crystal, case, theory, remark, result
"wz-ZnO:Li,Y with 16.7% Li and 16.7% Y as percentages of all cation sites", "stress-free, Zn₃₂Li₈Y₈O₄₈ SQS supercell, one configuration, monodomain", r2SCAN+rVV10, not checked against measurements, "piezoelectric modulus e33 1.67 C m⁻²; piezoelectric modulus e31 -0.55 C m⁻²; piezoelectric modulus e15 -0.43 C m⁻²; substrate-clamped piezoelectric coefficient (e31,f) -1.52 C m⁻²"
o-Hf₀.₅Zr₀.₅O₂(100) on a-SiO₂, Hf atom (bonded to 7 O at 2.05 to 2.27 Å; 2.7 Å from the defect's centre; 4.0 Å into the orthorhombic Hf0.5Zr0.5O2 from the interface) at interstitial H (charge +1; 4.0 Å into the orthorhombic Hf0.5Zr0.5O2 from the interface) in a stack, PBEsol ΔSCF on HSE06 geometries, atoms' shifts narrowly missed their lab check; one small model of the interface; the alloy is an ordered stand-in; the frozen core made Hf's shifts 21% too large in test molecules, "ΔBE (Hf 4f, same atom, with defect minus without) 0.18 eV; ΔE_B^initial(Hf 4f) vs. the same atom without the defect 0.19 eV; contribution of final-state screening to the hafnium 4f XPS shift compared with the same atom without the defect -0.01 eV"
cyclo[CH2CH2CH2CHCH] adsorbed on Si-terminated C49-TiSi2(021) (axes a < c < b), -, rev-vdW-DF2, this method missed its lab check, "adsorption energy, with more negative values meaning stronger binding -1.25 eV; ΔE_f [CH₄(g)/H₂(g) reference] 3.56 eV"
bare Cu(111), "reaction OctPO3H2 → C8H18O3P* + H* (by O-H scission; OctPO3H2 = octylphosphonic acid), 1.48 nm² cell", optB88-vdW//r2SCAN+rVV10, not checked against measurements, "ΔE_r for forming the adsorbed products from the non-interacting reactants, with the surface annealed -1.79 eV"
clean Co(0001) surface, "Mo atom (in MoO2; bonded to 2 O, and to 3 Co of the surface) of the adsorbed product of the step MoO2Cl* → MoO2* + Cl* (earlier: MoO2Cl2 dissociates at its bond to Cl), θ = 1.19 nm⁻²", PBEsol ΔSCF on r2SCAN+rVV10 geometries, not checked against measurements; the product may have lower forms; less sure for a transition metal in a compound, Mo 3d5/2 XPS chemical shift vs. Mo bonded to 2 O and 2 Cl in MoO₂Cl₂ vapor with the adsorbate-free surface's work function added -5.58 eV
the gas-phase reaction BH2(NH2) → BH + NH3, -, PBE0-D3(BJ), not checked against measurements; the saddle lies below the separated products, "ΔH‡_298K for a single step 449.0 kJ mol⁻¹; single-step entropy of activation, ΔS‡, at 298 K and 1 bar 12 J/(mol K)"
InGaZnO₄ quenched into the amorphous state at 270 K ps⁻¹, "O atom (bonded to 2 In and 2 Zn; 3.23 Å from the defect) at an O vacancy holding two H (charge +2; as one H on metal and a hydroxyl; the missing O was bonded to 2 Ga and 1 Zn; nearest metals Ga at 1.8 Å, Zn at 1.9 Å, Ga at 2.4 Å, In at 2.8 Å and Zn at 3.6 Å)", LAK on r2SCAN geometries, such values missed their lab check; a learned potential made the glass; includes a lasting rearrangement of the glass, ¹⁷O quadrupolar coupling constant C_Q -2.25 MHz
Si, "substitutional Be dopant (Be(Si)), lowest-energy structure taken separately for each charge", r2SCAN, -, "defect relaxation volume in charge state -1 at E_F = E_VBM -6.8 Å^3; V_rel (q = -1, E_F = CBM) -3.9 Å^3; strain derivative of the defect formation energy, dE_f/dε, for biaxial tension in the (001) plane, q = -1, E_F at the VBM 52 meV/%; minimum ∂E_form/∂ε over orientations, uniaxial tension along [110] with lateral relaxation, charge state -1, Fermi level at E_v -1 meV/%; max. dE_f/dε over orientations (uniaxial stress ∥ [110], tensile ε > 0, q = -1, E_F = E_VBM) 50 meV/%"
Be + Mn system (two neutral atoms in free space), "unrestricted formalism, lowest electronic state obtained", scalar-relativistic r2SCAN, -, ⟨S²⟩ at 0.8 Å 0.76; ⟨S²⟩ at 0.9 Å 3.84; ⟨S²⟩ at 1 Å 3.89; ⟨S²⟩ at 1.1 Å 3.94; ⟨S²⟩ at 1.2 Å 3.99; ⟨S²⟩ at 1.3 Å 4.04
CH₃CH(CH₃)O on TiN(100) with mixed N/Ti termination, slab area 1.07 × 10⁻¹⁴ cm² per cell, rev-vdW-DF2, "not checked against measurements; a forced packing, past saturation", "mean formation energy per adsorbate at 7.5 per nm², referenced to CH₄(g), H₂O(g) and H₂(g) 2.05 eV"
the gas-phase dissociative electron attachment e⁻ + NEt2 → CH3CHNCH2CH3 + H⁻, parent molecule: diethylaminyl radical, r2SCAN-D4//ωB97X-D3(BJ), not checked against measurements, thermochemical threshold E_th(0 K) 0.75 eV
cyclo[C(CH₂CH₃)(SiI₂)CHCHCHCH]* on Ni-terminated δ-Ni₂Si(100) (b < a < c setting), -, RPBE//rev-vdW-DF2, "the same calculation in rev-vdW-DF2 missed its lab check; some starts fell apart, so it may be short-lived", ΔE_f [CH₄(g)/SiH₄(g)/HI(g)/H₂(g) reference] 5.68 eV
the gas-phase reaction InH2F → InH + HF, -, CCSD(T)//PBE0-D3(BJ), not checked against measurements, ΔH‡_298K for a single step 176.4 kJ mol⁻¹
the sublimation 1/2 Al2(C7H16NO2)2(Me)4(s) → AlC9H22NO2(g) (C7H16NO2 has SMILES COCCNCC(C)(C)[O-]), "molecular crystal, space group P-1, 2 formula units per primitive cell", rev-vdW-DF2, this method missed its lab check on differences between like compounds; this functional's sublimation energies depend on the pseudopotentials, "sublimation energy at 0 K without ZPE 137.8 kJ mol⁻¹; enthalpy of sublimation at 298 K, estimated as the static sublimation energy minus 2RT 132.8 kJ mol⁻¹"
α-Al₂O₃, "Ge in an interstitial position (Geᵢ), ground-state configuration along the migration path", r2SCAN, a rival form or path lies close; not checked against measurements, "defect relaxation volume in charge state +4 at E_F = E_VBM 17.9 Å^3; V_rel (q = +4, E_F = CBM) 49.7 Å^3"
clean Ru(0001) surface, "C atom (in CH3; bonded to 3 H, and to 3 Ru of the surface) of reacted AlMe2Cl (split into CH3Al (on Ru), CH3 (on Ru) and Cl (on Ru)), θ = 0.99 nm⁻²", r2SCAN on r2SCAN+rVV10 geometries, other products may be lower, "Bader charge on C in the ground state -0.47 e; Bader charge on C in the core-hole state, including the charge of the hole -1.19 e; number of electrons gained by the adsorbate on core-hole formation from Bader analysis, which overestimates the charge transfer 0.70"
Sr dopant on the Hf site at the 180° (010) domain wall in orthorhombic Pca2_1 HfO₂, "defect at (0, 0, 0) of the nonpolar prototype cell, charge state -2, one per 106 Å² of a Pbca-type wall that reverses the tetragonal pattern, keeps polar-layer registry and moves with O crossing the cation plane", PBEsol on r2SCAN+rVV10 geometries, not checked against measurements, E_b of the pristine domain wall (same wall area) 1.488 eV
gas-phase reaction MoOF4 + Si(OH)(CH3)(OSiH3)2 → Mo(OSi(CH3)(OSiH3)2)(OH)F4, second reactant: a molecular model of a silanol beside a methyl; surface modeled: a low-k organosilicate, ωB97M-V//ωB97X-D3(BJ), -, Eckart transmission coefficient for the highest-energy transition state at 100 °C 4.1; Eckart transmission coefficient for the highest-energy transition state at 200 °C 2.3; Eckart transmission coefficient for the highest-energy transition state at 300 °C 1.7; Eckart transmission coefficient for the highest-energy transition state at 400 °C 1.5
second activated complex formed when an aqueous H₂PO₄⁻ ion cleaves the titanium–oxygen bond of the TiO₂ model compound Ti(OH)₃-OTi(OH)₃, "3 further explicit waters, etchant at 1 mol/L, a path on which the metal first binds the new group; at this point: Ti-O forms", ωB97M-V/SMD//B3LYP-D4, -, Wiberg index of the scissile Ti–O bond to the leaving group 0.92; IAO charge on the central Ti atom 1.48 e; charge of the departing O atom in the intrinsic atomic orbital basis -0.73 e; forming-bond Ti–O Wiberg index 0.05
gaseous Ir(C2H5)(CO)3, -, ωB97X-D3(BJ), -, electric dipole magnitude 0.26 D
wurtzite CoO(0001) with 5.7 bridging OH per nm² (a model of cobalt's native oxide), "reaction O-H* + Ru(EtCp)2 → O-Ru(EtCp)* + EtCpH (Ru(EtCp)2 = bis(ethylcyclopentadienyl)ruthenium) at a full inhibitor layer of aniline (bound by aniline + OH* → C6H6N* + H2O; 3.6 per nm²), less one molecule per cell,, 1.40 nm² cell, gas at 10 Pa", transition-state theory on r2SCAN+rVV10, not checked against measurements; the reference layer relaxed to a lower form; with estimated vibrations, "log10 of the net turnover frequency in s⁻¹ at 150 °C, neglecting competing reactions -27.3; log10 of the net turnover frequency in s⁻¹ at 250 °C, neglecting competing reactions -22.3; log10 of the net turnover frequency in s⁻¹ at 350 °C, neglecting competing reactions -18.8"
wurtzite GaN co-doped with Zn on 8.33% of cation sites and O on 8.33% of anion sites, "zero pressure, single Ga₄₄Zn₄N₄₄O₄ SQS realization, uniform (no nucleation or domain walls) switching through the layered hexagonal structure", HSE06 on r2SCAN+rVV10 geometries, not checked against measurements, "transition-state energy for polarization switching, relative to the initial polar state 442.7 meV per formula unit"
decomposition of chemisorbed or physisorbed Al(CH₃)₃I to surface-bound Al(CH₃)₃ and I on Al/Sc-terminated Al₃Sc(111), -, harmonic transition-state theory on rev-vdW-DF2, this method missed its lab check on barriers; an adsorbate has partly split, base-10 logarithm of the forward reaction rate constant in s⁻¹ at 200 °C 11.1; base-10 logarithm of the forward reaction rate constant in s⁻¹ at 300 °C 11.2; base-10 logarithm of the forward reaction rate constant in s⁻¹ at 400 °C 11.4
Ni(acac)2 adsorbed on α-cristobalite SiO2(101) with 4.9 single silanols per nm², "molecular adsorption, coverage 0.61 nm⁻²", r2SCAN+rVV10, -, "length of the shortest O-H···O H-bond, measured from the surface H atom to the acceptor 1.75 Å; largest Δd(C-O) on adsorption 0.017 Å; largest Δd(Ni-O) on adsorption 0.010 Å"